First-principles data

[r2SCAN] amorphous InGaZnO4, In atom (bonded to 6 O at 2.07 to 2.28 Å), non-defective cell, melt-quench realization 6 (remark: such values missed their lab check, which had only other elements; a learned potential made the glass): nuclear quadrupole interaction constant C_Q(¹¹⁵In) = 180 MHz, EFG asymmetry parameter η = 0.43
[r2SCAN] amorphous In-Ga-Zn oxide (In:Ga:Zn = 2:1:1), In atom (with a share of the trapped electrons; neighbours O at 2.13, 2.24, 2.27 and 2.35 Å; nearest metal Zn at 2.73 Å; 3.96 Å from the defect) at interstitial H (charge -1; as a hydroxyl; nearest metals Ga at 2.4 Å, In at 2.7 Å, In at 2.9 Å, Zn at 2.9 Å and In at 3.1 Å) (remark: such values missed their lab check, which had only other elements; a learned potential made the glass; the structure isn't a minimum in HSE06; it may ionize in a larger cell; metals trap two of the electrons, and in HSE06 such forms are almost never as stable as charge +1; includes a lasting rearrangement of the glass): nuclear quadrupole interaction constant C_Q(¹¹⁵In) = -266 MHz, EFG asymmetry parameter η = 0.34
[LAK on r²SCAN geometries] amorphous In2O3, In atom (bonded to 6 O; 2.90 Å from the defect) (the lower in coupling of 2 such) at interstitial H (charge -1; as a hydroxyl; nearest metals In at 2.9 Å, In at 2.9 Å, In at 2.9 Å, In at 3.0 Å and In at 3.0 Å) (remark: such values missed their lab check, which had only other elements; a learned potential made the glass; it may ionize in a larger cell; metals trap two of the electrons, and in HSE06 such forms are almost never as stable as charge +1; includes a lasting rearrangement of the glass): nuclear quadrupole interaction constant C_Q(¹¹⁵In) = -193 MHz
[LAK on r²SCAN geometries] non-crystalline In–Ga–Zn oxide with [In]:[Ga]:[Zn] = 1:1:2, In atom (bonded to 6 O; to 5 O without the defect; 2.60 Å from the defect) at an O vacancy holding one H (charge +1; as H on metal; the missing O was bonded to 2 In and 2 Zn; nearest metals In at 1.9 Å, Zn at 2.5 Å, In at 2.6 Å, Zn at 3.0 Å and Zn at 3.4 Å) (remark: such values missed their lab check, which had only other elements; a learned potential made the glass): nuclear quadrupole interaction constant C_Q(¹¹⁵In) = -225 MHz
[HSE06 on r²SCAN geometries] non-crystalline In–Ga–Zn oxide with [In]:[Ga]:[Zn] = 2:2:1, In atom (bonded to 5 O; to 4 O without the defect; 3.01 Å from the defect) at interstitial H (charge +1; as a hydroxyl; nearest metals Ga at 2.4 Å, In at 2.6 Å, In at 2.7 Å, In at 3.0 Å and Ga at 3.3 Å) (remark: such values missed their lab check, which had only other elements; a learned potential made the glass; includes a lasting rearrangement of the glass): nuclear quadrupole interaction constant C_Q(¹¹⁵In) = -230 MHz
[r2SCAN] a-InGaO (In:Ga = 1:1), In atom (with a share of the trapped electrons; neighbours O at 2.08, 2.11 and 2.27 Å; nearest metal Ga at 2.65 Å; 1.47 Å from the defect) at an O vacancy holding one H (charge -1; as H on metal; the missing O was bonded to 1 In and 2 Ga; nearest metals In at 1.5 Å, Ga at 1.7 Å, Ga at 2.7 Å, Ga at 3.5 Å and In at 3.7 Å) (remark: such values missed their lab check, which had only other elements; a learned potential made the glass; metals trap two of the electrons, and in HSE06 such forms are almost never as stable as charge +1): nuclear quadrupole interaction constant C_Q(¹¹⁵In) = -421 MHz, EFG asymmetry parameter η = 0.85